First-principles data

| Formula | Symmetry | System | Functional | Remark | Result |
|---|---|---|---|---|---|
| gaseous IrCl2Br2⁺ | - | singlet, cation of: dibromodichloroiridium | ωB97X-D3(BJ) | - | stockholder (Hirshfeld) charge on Ir 0.44 e; Hirshfeld charge on each Cl atom 0.10 e; Hirshfeld charge on each Br atom 0.18 e |
| peroxo defect of charge +2 arising from hole self-trapping in noncrystalline In-Ga oxide (In:Ga molar ratio 1:5) | - | within a few Å of a VBM O site, initial bond lengths: O–Ga 1.81 and 1.98 Å, O–In 2.07 Å | DD-PBE0 | a learned potential made the glass; not checked against measurements, and a related check on crystals missed; one site in one model | E_CBM - E(2+/0) 2.76 eV; E(2+/0) - E_VBM 1.62 eV |
| Si36N22C28H54 model of a-SiCN:H at 39 at% H | - | reaction Si-N + HF → Si-F + H-N of one molecule with one Si-N bond, at one 1.77 Å bond picked for a low transition state, with the attacked Si bonded to 1 H and 3 N, and the leaving N to 1 H and 2 Si at angles of 114° and 126° to the bond | PBE0-D3(BJ) on r2SCAN+rVV10 geometries | not checked against measurements; the glass is a bond-switching model | initial-state energy (molecule next to the bond) referenced to the free gas and the bare glass -0.67 eV |
| AlN(0001) with three OH and one H2O per four surface Al atoms (one adsorbate on each) | - | band of the O-H stretch of hydrogen-bonded OH2 bonded to Al (the 4th highest in wavenumber of 6 such; one mode per cell), A_cell = 1.0 nm² | r2SCAN+rVV10 | the slab has an unscreened polarization field | d_avg of the bonds involved in the stretching mode 1.018 Å; HB length (H...O) 1.68 Å |
| dehydrated amorphous SiO2 with strained, exposed Si sites and 1.4 free OH/nm² | - | intact adsorbed PhSH, at a coverage of 0.69/nm² | r2SCAN on r2SCAN+rVV10 geometries | one small patch, and a learned potential made the glass; the surface is metastable, as it has a lower form | change in vacuum level on adsorption (after minus before) -0.75 eV |
| B-Nb2O5 | C2/c, #15 | magnesium at an interstitial site (Mg_i), chemical potentials referenced to the elemental phases | r2SCAN with HSE06 band edges | a lower state may be missing; not checked against measurements | formation energy ΔEf with the Fermi level at the center of the bandgap -5.32 eV; ground-state defect charge for EF − EV = Eg/2 2 e |
| gas-phase reaction Si(CH3)3(NHSi(CH3)3) + Si(OH)(CH3)(OSiH3)2 → Si(CH3)(OSiH3)2(OSi(CH3)3) + Si(CH3)3(NH2) | - | second reactant: a molecular model of a silanol beside a methyl; surface modeled: a low-k organosilicate | PW6B95-D3(BJ)//ωB97X-D3(BJ) | not checked against measurements | enthalpy of activation at 298 K (singlet pathway, from separated reactants) 57.1 kJ/mol |
| sinoite (Si2N2O) | - | iron replacing silicon (Fe_Si), charge -1, spin 5/2, about C1 symmetry, nucleus: Si with 1 O at 1.63 Å and 3 N at 1.67 to 1.74 Å, 2.99 Å from the atom with the most spin | DD-PBE0 on HSE06 geometries | - | atomic spin population (Voronoi partitioning) 0.014 electrons |